{"formula": "SnCu₂LaGe", "sg": "No. 107", "xc": "r2SCAN", "resistivity times mean free path, ρλ (along c) [10⁻¹⁶ Ω m²]": 14.88}
{"formula": "two-layer pseudowollastonite (calcium metasilicate)", "case": "+2% biaxial strain in the (001) plane, other dimensions held", "xc": "r2SCAN", "remark": "without LO-TO splitting", "highest zone-center phonon frequency [cm-1]": 1151}
{"formula": "Zn₅CuNi₂", "sg": "No. 139", "xc": "vdW-DF-cx", "volume [Å³/atom]": 12.0}
{"formula": "Co₂LuLaSi₂", "sg": "No. 74", "case": "-2.4% uniaxial strain along [100]", "xc": "r2SCAN", "lattice constant a [Å]": 5.306, "density [g/cm³]": 7.367, "mean distance to the nearest neighbour [Å]": 2.471, "longest distance from La to its first shell of neighbours [Å]": 3.934}
{"formula": "InCaP", "sg": "No. 156", "xc": "BLYP+D3", "remark": "doubtful", "mean electron effective mass [m_e]": 0.34}
{"formula": "V3S4Se2", "sg": "P3m1", "xc": "rVV10", "volume [Å³/atom]": 18.7}
{"formula": "ordered Sr₀.₅Ca₀.₅O", "sg": "No. 62", "xc": "rigid-ion Morse (force field)", "bulk modulus [GPa]": 81}
{"formula": "zirconium monophosphide (ZrP)", "sg": "No. 160", "xc": "r²SCAN-L", "density of states within about 0.2 eV of the Fermi level [states/eV per atom]": 0.248, "mean Fermi velocity [10⁵ m/s]": 3.302}
{"formula": "Sb₂AlP₂As", "sg": "No. 164", "xc": "PET-OMAD-S (machine-learned potential)", "remark": "without LO-TO splitting", "highest zone-center phonon frequency [cm-1]": 245}
{"formula": "SbGaSO6", "sg": "P312", "xc": "PBEsol", "mean electronic relative permittivity": 5.899, "long-wavelength refractive index (mean over directions)": 2.429}
{"formula": "HfAuZn2", "sg": "F-43m", "xc": "PBEsol", "formation energy [eV/atom]": -0.31}
{"formula": "CsAlS2", "sg": "C2/c", "xc": "r2SCAN", "static dielectric constant": 7.0}
{"formula": "ordered In₂.₅Ga₀.₅S₄", "sg": "No. 82", "case": "-1% uniaxial strain along [110]", "xc": "r2SCAN", "lowest optical phonon at the zone centre (negative if imaginary) [cm⁻¹]": 23.82}
{"formula": "Pt₂TaSSe₅", "sg": "No. 156", "xc": "r²SCAN+D3(BJ)", "volume [Å³/atom]": 21.4}
{"formula": "MoTaGe₂Si₂", "sg": "No. 12", "xc": "MACE-MPA-0 (machine-learned potential)", "formation energy [eV/atom]": -0.28}
{"formula": "ordered ZnS₀.₈Te₀.₂", "sg": "No. 160", "case": "at 4.5 GPa", "xc": "Stillinger-Weber (force field)", "volume [Å³/atom]": 21.0}